Within RPBE ΔSCF on r2SCAN+rVV10 geometries, a surface Ir atom (bonded to 9 Ir, and to I of the adsorbate; 0.1 Å above the adsorbate-free surface's top heavy atom; one of 2 alike) beside intact adsorbed SiH2I2 on adsorbate-free Ir (111) facet (θ = 0.98 nm⁻²) (remark: its lab check passed, but had no case like this; at best metastable, as a reacted form is lower) is found to have a core-level Ir 4f7/2 binding energy (from the Fermi level, calibrated to one measured line) of 60.50 eV and a core-level Ir 4f7/2 binding-energy shift (relative to the substrate's own line) of -0.30 eV.